Calculations on monoclinic benzene (C6H6) (at 1 gigapascals) with GLLB-SC yield a CBM effective mass of 1.43 m₀.

With DFT (PBEsol), we obtain for V4Co5Sb5 [I-4] (+2% biaxial strain in the (100) plane) (remark: doubtful) a CBM effective mass of 1.05 m₀.

With WC, we obtain for CdRb2Sb2Sr [P-4m2] a CBM effective mass of 0.10 m₀.

With TASK, we obtain for BiCa2O6Os [R-3] a CBM effective mass of 0.50 m₀.

Calculations on GaIn3O16Ta4 [C2] with LDA+U yield a CBM effective mass of 0.99 m₀.

With HLE17, we obtain for Ga2STe2 [Imm2] ((100) biaxial strain, ε = +0.75%) a CBM effective mass of 0.25 m₀.

With hybrid DFT (HSE06), we obtain for AlCuO2 [Pna21] a CBM effective mass of 0.41 m₀.

With DFT (r2SCAN), we obtain for CaAl2Se2S2 [P-4] a CBM effective mass of 0.32 m₀.